DFT results

MoCl5 adsorbed on a full inhibitor layer of (dimethylamino)trimethylsilane (bound by SiMe3(NMe2) + H* → SiC3H9* + C2H7N; 2.5 per nm²) on SiO2(101) (α-cristobalite, 4.9 single SiOH/nm²) (1.63 nm² supercell) was studied in transition-state theory on HSE06-D3(BJ)//r2SCAN+rVV10 (remark: not checked against measurements; with estimated vibrations), where its lg(k_des/s⁻¹), molecular desorption, T = 250 °C equals 12.1 and its lg(k_des/s⁻¹), molecular desorption, T = 400 °C equals 13.1.
Within transition-state theory on optB88-vdW//r2SCAN+rVV10, bis(ethylcyclopentadienyl)ruthenium adsorbed on a full inhibitor layer of octylphosphonic acid (bound by OctPO3H2 → PC8H18O3* + ½ H2; 5.0 per nm²), less one molecule per cell, on bare TiN(100) (1.78 nm² cell) (remark: not checked against measurements; its electronic state is in doubt; with estimated vibrations) is found to have a lg(k_des/s⁻¹), molecular desorption, T = 150 °C of 10.7 and a lg(k_des/s⁻¹), molecular desorption, T = 250 °C of 12.2.